Calculated properties

1. the reactant complex of the gas-phase protolysis BCl2OH + H2O → BCl(OH)2 + HCl, singlet: ωB97M-V//ωB97X-D3(BJ) (remark: not checked against measurements) enthalpy change from the free reactants at 298 K -31.4 kJ mol⁻¹
2. monoclinic As2Se3 (space group P21/c), interstitial Au, with the pure elements as reservoirs: DFT-HSE06 (remark: a lower state may be missing; not checked against measurements) ΔHf (EF = E_VBM + Eg/2) 0.75 eV, q minimizing the formation energy E_f(q) at EF = Eg/2 above the VBM 1 e, charge-state +3 formation energy (EF at the VB maximum) -0.30 eV, charge-state +1 formation energy (EF at the VB maximum) -0.27 eV, charge-state -1 formation energy (EF at the VB maximum) 2.87 eV
3. alpha-aluminium oxide, Hf-H pair (Hf_Al–H_i), μ_tot(q = +2) = 0 μB, μ_tot(q = +1) = 1 μB, q = +2 in a metastable atomic configuration: HISS (remark: one charge is never the lowest (negative U); the pair isn't bound at some charges) configuration-coordinate difference ΔQ between the q = +2 and q = +1 equilibrium geometries 2.29 amu^½ Å, largest shift in atomic position between the relaxed +2 and +1 charge states 1.12 Å
4. the gas-phase protolysis WH3(O)Cl + H2 → WH4(O) + HCl: collision-limit rate theory on CCSD(T)//ωB97X-D3(BJ) (remark: the same calculation in ωB97M-V missed its lab check on rates; no saddle was found, and the real rate may be far lower) common logarithm of an upper bound on the second-order rate coefficient in cm³ molecule⁻¹ s⁻¹ at 100 °C in the infinite-pressure limit -34.0, common logarithm of an upper bound on the second-order rate coefficient in cm³ molecule⁻¹ s⁻¹ at 200 °C in the infinite-pressure limit -28.5, common logarithm of an upper bound on the second-order rate coefficient in cm³ molecule⁻¹ s⁻¹ at 300 °C in the infinite-pressure limit -24.9, common logarithm of an upper bound on the second-order rate coefficient in cm³ molecule⁻¹ s⁻¹ at 400 °C in the infinite-pressure limit -22.4
5. titanium monoaluminide (TiAl) (space group No. 123), CuAu-type (L1_0), uniaxial strain along the (100) plane normal, no lateral relaxation: DFT-r2SCAN small-strain longitudinal modulus 189 GPa
6. (110)-oriented silicon with hydrogen surface termination outside the reaction site, band of the Ge-H stretch of GeH3 bonded to Ge (mixed with the Si-H stretch of SiH bonded to three Si; 2 modes per cell) at the reacting site after the step Ge2H6(g) → GeH3* + GeH3* (at two bonded surface atoms (bare Ge and bare Ge)), 1.3 nm² supercell: r2SCAN+rVV10 (remark: the product may have lower forms) mean internuclear distance r of the bonds taking part in the stretch 1.524 Å, k∥ (Cartesian, interatomic, along the bond) 16.1 eV/Å², contribution of the assigned motion to the band 75 %
7. In-site Sn with added F close to the a-HfO2/a-In2O3 interface, a-In2O3 side of interface 1, d = 3.0 Å: DFT-HSE06 (remark: one site in one model; shallow levels aren't counted) preferred charge state for a Fermi level at the valence band top of amorphous In2O3 2 e, most stable charge state when EF lies at the CBM of a-In2O3 0.00 e
8. gaseous Ir(hfac)(CO)2, name: dicarbonyl(hexafluoroacetylacetonato)iridium: binary-encounter-Bethe (BEB) theory on G0W0 levels//ωB97X-D3(BJ) (remark: not checked against measurements) electron-impact ionisation rate coefficient for Maxwellian electrons at kT = 2 eV 5.5e-16 m³/s, electron-impact ionisation rate coefficient for Maxwellian electrons at kT = 3 eV 4.2e-15 m³/s, electron-impact ionisation rate coefficient for Maxwellian electrons at kT = 5 eV 2.8e-14 m³/s, electron-impact ionisation rate coefficient for Maxwellian electrons at kT = 10 eV 1.6e-13 m³/s
9. amorphous phase of In-Ga-Zn-O with 1:4:1 cation stoichiometry, O atom (bonded to 1 In, 2 Ga and 1 Zn at 1.88 to 2.18 Å), quenched, defect-free, sample ID 8: DFT-r2SCAN (remark: such values missed their lab check; a learned potential made the glass) ¹⁷O quadrupole coupling C_Q (eQV_zz/h) 1.65 MHz, asymmetry parameter of the nuclear quadrupole interaction 0.89
10. complex of MoO2(CH3)Br with Ga(CH3)2Br formed when MoO2Br2 and Ga(CH3)3 exchange ligands in the gas phase, singlet spin state: ωB97X-D3(BJ) Mo-Br internuclear distance for the bond broken in going from reactants to products 2.84 Å, Mo-Br Mayer bond order (bond broken by the reaction) 0.53, Ga-C internuclear distance for the bond broken in going from reactants to products 4.19 Å, Ga-C Mayer bond order (bond broken by the reaction) 0.00, separation of the molybdenum and carbon atoms between which the reaction forms a bond 2.10 Å, bond order (Mayer) of the Mo–C bond formed on going from reactants to products 1.11
11. Zr_Co in CoSi(100) (Co/Si-terminated, site depth 4.3 Å): BEEF-vdW on rescaled rev-vdW-DF2 geometries (remark: the same calculation in rev-vdW-DF2 missed its lab check on pure metals; the clean slab may be magnetic) Zr_Co defect formation energy (μ_Zr from solid Zr, μ_Co from ferromagnetic bulk Co) 2.89 eV
12. amorphous In-Ga oxide (In:Ga = 1:1), O atom (bonded to 3 Ga; 3.37 Å from the defect) at an O vacancy (charge +2; the missing O was bonded to 1 In and 2 Ga; nearest metals In at 2.4 Å, Ga at 2.9 Å, In at 3.3 Å, Ga at 3.4 Å and Ga at 3.5 Å): HSE06 on r2SCAN geometries (remark: such values missed their lab check; a learned potential made the glass; includes a lasting rearrangement of the glass) ¹⁷O quadrupole coupling C_Q (eQV_zz/h) 5.56 MHz
13. bromellite (beryllia), substitutional Ga on the Be site (Ga_Be), -1 charge state, 1 × 10²⁰ defects per cm³, excluding scattering by free carriers, isotropic average: r2SCAN + T-matrix and Boltzmann transport (remark: this method missed its lab check on dopants that give free carriers; the defect's scattering is probably a little low) κ_lat at room temperature with the defect modeled as a pure force-constant perturbation 127 W m⁻¹ K⁻¹
14. amorphous phase of In-Ga-Zn-O with 2:3:1 cation stoichiometry, O atom (bonded to 1 Ga and 2 Zn; 2.96 Å from the defect) at interstitial H (charge +1; as a hydroxyl; nearest metals Ga at 2.4 Å, Ga at 2.5 Å, Ga at 2.6 Å, In at 2.8 Å and Zn at 2.8 Å): HSE06 on r2SCAN geometries (remark: such values missed their lab check; a learned potential made the glass) ¹⁷O quadrupole coupling C_Q (eQV_zz/h) 4.19 MHz
15. defect complex V_O + 2 Cl near the heterointerface of an amorphous Al2O3 film on amorphous InGaZnO4, a-Al2O3 side of interface 1, d = 0.6 Å: TASK (remark: one site in one model; one charge is only metastable; the glass itself may hold the carrier; its depth differs with its charge; the same calculation in HSE06 missed its lab check) E(+2/+1) − EV, with EV of amorphous InGaZnO4 -0.16 eV, E(+2/0) − EV, with EV of amorphous InGaZnO4 -0.29 eV
16. fluorinated bixbyite Y2O3(111), with 3.1 bridging F per nm², C atom (in C2H3O2; bonded to 2 O and C) of reacted acetic acid (split into C2H3O2 (on Y) and H (on O)), coverage 0.52 per nm²: r2SCAN on r2SCAN+rVV10 geometries (remark: other products may be lower; less sure, as electrons probably drifted into a level that the hole pulls down) final-state Bader charge of C, including the core-hole charge 0.44 e, Bader electrons gained by the adsorbate upon core-hole creation (overestimates the charge transfer) 0.29
17. w-ZnO:Co with Co at 8.33% of cation sites, zero pressure, single Zn44Co4O48 SQS realization, lowest switching path found with all atoms free to move independently, 48 f.u.: r2SCAN+rVV10 (remark: not checked against measurements; a structure has almost no gap, so the k-mesh may be too coarse) ferroelectric switching barrier 66.3 meV per formula unit
18. amorphous indium gallium oxide with an atomic In:Ga ratio of 1:5, Ga atom (bonded to 4 O; 3.92 Å from the defect) at an O vacancy with one H 3.2 Å away (charge -1; as H on metal; the missing O was bonded to 3 Ga; the metals nearest to the vacant site are Ga at 1.6 Å, In at 1.8 Å, Ga at 2.1 Å, Ga at 3.1 Å and Ga at 3.4 Å): DFT-r2SCAN (remark: such values missed their lab check; a learned potential made the glass; metals trap two of the electrons, and in HSE06 such forms are almost never as stable as charge +1) ⁷¹Ga QCC (C_Q) 9.4 MHz, asymmetry parameter of the nuclear quadrupole interaction 0.83
19. molybdenum (Mo) (space group No. 229), randomly distributed substitutional I on Mo sites, 3.0 defects per 100 lattice sites, static lattice, directionally averaged: r2SCAN + Kubo-Greenwood on PBEsol geometries residual electrical resistivity 27.9 μΩ cm, residual resistivity per unit defect concentration 9.3 μΩ cm per % of sites
20. reaction Ni(CH2CHCH2)(Cp)* → Ni(Cp)* + CH2CHCH2* on Al/Ni-terminated NiAl(110) precovered with 12.8 Al per nm², 0.94 nm² surface supercell: r2SCAN+rVV10//rev-vdW-DF2 (remark: the same calculation in rev-vdW-DF2 missed its lab check on clean surfaces' barriers; the barrier may be far too high, as the path may not begin at the reactant's lowest pose; the surface itself rearranges) transition-state energy referenced to the vapor-phase reactant -0.21 eV
21. BAs (space group F-43m), Sb on B's site at the coherent twin boundary on (111), a rotation twin, charge 0: r2SCAN (VASP) Bader charge of Sb at the site nearest the fault plane 0.5 e, minimum Sb–As separation for the site nearest the fault plane 2.518 Å, distance of the Sb atom from its nominal position when occupying the site nearest the fault plane 0.30 Å, net atomic charge of Sb from Bader analysis, far from the fault 0.5 e, minimum Sb–As distance far from the fault plane 2.512 Å, off-site shift Δr(Sb) at a site remote from the fault 0.22 Å
22. amorphous SiO2 network averaging 1/6 OH group per Si atom (model stoichiometry Si36O75H6), reaction Si-O + CH3OH → Si-OCH3 + H-O of one molecule with one Si-O bond, mean from a sample of 3 typical bonds: r2SCAN+rVV10 (remark: barely checked against measurements; the glass is a bond-switching model; probably about 0.2 eV too low, to judge by coupled cluster on molecules; at some sites a higher saddle may lie on the way) activation energy relative to the molecule's lowest-energy state next to the bond 1.89 eV
23. α-quartz GeO2 (space group P3121), Y on Ge's site next to a vacancy of O, in its lowest form at each charge: DFT-HSE06 (remark: not checked against measurements) lowest of the three principal elastic dipole components, charge +1, Fermi level pinned to the VBM (positive = lattice dilation) -1.5 eV, P2 (principal elastic dipole components ordered P1 ≤ P2 ≤ P3, positive = expansive), q = +1, EF = E_VBM 0.7 eV, P1 in the +1 charge state for EF = Ev (elastic dipole principal values ordered P1 ≥ P2 ≥ P3, positive for dilatation of the crystal) 3.9 eV
24. Ge(100)-2×1 saturated with one SH and one H per dimer (SH groups aligned on one side of the row), band of the Ge-S stretch of S bonded to Ge and Hf (mixed with the Hf-S stretch of S bonded to Ge and Hf; one mode per cell) at the reacting site after the step S-H* + HfCl4 → S-HfCl3* + HCl, 1.3 nm² supercell: rev-vdW-DF2 (remark: the product may have lower forms) harmonic vibrational wavenumber ν̃ 355 cm-1
25. non-crystalline SiO2 with 4.1 surface OH per nm², reaction O-H* + O-Cu(hfac)* → (O)2Cu* + Hhfac (later ligand exchange; following O-H* + Cu(hfac)2 → O-Cu(hfac)* + Hhfac; the grafted Cu is bonded to one O and one OH of the surface), surface cell area 1.45 nm²: r2SCAN+rVV10 (remark: one patch of a glass that a learned potential made) zero-point vibrational energy correction to the barrier height -0.03 eV
26. SiH(NMe2)3 adsorbed on a free monolayer of WSe2, coverage 0.66 per nm², intact: rev-vdW-DF2//r2SCAN+rVV10 (remark: not checked against measurements) electronic adsorption energy ΔE_ads, exothermic negative -0.56 eV
27. gas-phase dissociation Se(NH2)(NHtBu) → Se(NHtBu) + NH2: r2SCAN-D4//ωB97X-D3(BJ) (remark: not checked against measurements) BDE at 0 K 2.03 eV
28. Zn at the coincidence interface of Mo(110) with TiN(001), one solute atom per 0.84 nm², matched at 12:10 surface cells, rotated by 26.2°, TiN strained by -1.9% and -4.1%: RPBE (remark: the same calculation in r2SCAN missed its lab check; an idealized interface, with no sites tried inside the TiN; the fracture surfaces are metastable) change in Griffith work of interfacial separation per solute atom (Rice-Wang, negative if embrittling), solute on the TiN fracture surface 0.74 eV
29. gas-phase dissociative electron attachment e⁻ + NbO(OH)(OiPr)2 → NbO(OH)(OiPr)⁻ + OiPr: ωB97M-V//ωB97X-D3(BJ) (remark: not checked against measurements) thermodynamic threshold energy at 0 K 3.75 eV
30. SF6 adsorbed on the clean Cu(100) surface, associative (non-dissociative) adsorption at 0.99 nm⁻²: r2SCAN+rVV10 (remark: at best metastable, as a reacted form is lower in r2SCAN+rVV10) adsorption-induced deformation energy of the surface 0.00 eV, E(adsorbate in adsorbed geometry) − E(relaxed free adsorbate) 0.00 eV, adsorbate-slab interaction energy, excluding deformation energies -0.27 eV, nonlocal vdW term of the adsorption energy -0.21 eV
31. polar orthorhombic (Pca21) ZrO2 with Sr on 3.12% of the cation sites and Nb on 6.25% of the cation sites, zero pressure, single Zr29Nb2SrO64 SQS realization, lowest switching path found with all atoms free to move independently, 32 f.u.: DFT (LDA) (remark: not checked against measurements) ferroelectric switching barrier 26.6 meV per formula unit
32. Sn-doped InSb (F-43m, 9.0×10²⁰ cm⁻³, 6.25% of In sites substituted), periodically arranged neutral impurities, cell dimensions from r2SCAN+rVV10 for the undoped crystal, no spin-orbit interaction: LAK on r2SCAN geometries (remark: the same calculation in HSE06 missed its lab check) calculated Δ(EC − EV) of the pristine host with the same density n of jellium-compensated electrons -0.010 eV